Simulation summary

Pd₃Se₂ (space group R32), at a pressure of 5 GPa by r²SCAN → volume strain εV -4.410 %
Al2BAs3 (space group I-4m2), at 4 GPa by r²SCAN → volume strain εV -4.056 %
Rh₅Cu (space group P4/mmm), at a pressure of 16 GPa by r²SCAN → volume strain εV -5.330 %
In₄PAsSb₂ (space group R3m), at a pressure of 1 GPa by r²SCAN → volume strain εV -1.862 %
BaIr (space group R3̄m), at a pressure of 4 GPa by r²SCAN (remark: doubtful) → volume strain εV -25.42 %
GaAlBAs₃ (space group P3m1), at a pressure of 5 GPa by r²SCAN → volume strain εV -5.124 %
MgCu₂GeTe₄ (space group I4̄2m), at a pressure of 6 GPa by r²SCAN → volume strain εV -9.128 %
Al3As2Sb (space group I-4m2), at 4 GPa by r²SCAN → volume strain εV -5.112 %
InScCu₂O₂Te₂ (space group P4mm), at a pressure of 15 GPa by r²SCAN → volume strain εV -14.22 %
Cs₂AuCdI (space group P4/nmm), at a pressure of 2 GPa by GGA-PBEsol → volume strain εV -18.89 %
Al3BN2P2 (space group P-4m2), at 4 GPa by r²SCAN → volume strain εV -2.394 %
AuGaO2 (space group R-3m), at 10 GPa by HSE → volume strain εV -5.072 %
CuAu-ordered GaAlN₂ (space group P4̄m2), at a pressure of 5 GPa by r²SCAN → volume strain εV -2.326 %
Pt₃Ni₂Au (space group P4/mmm), at a pressure of 5 GPa by GGA-PBEsol → volume strain εV -1.964 %
K₄CdAs₂ (space group R3̄m), at a pressure of 6 GPa by r²SCAN → volume strain εV -20.23 %
Ba₃Ti₂S₇ (space group I4/mmm), at a pressure of 2 GPa by GGA-PBEsol → volume strain εV -2.719 %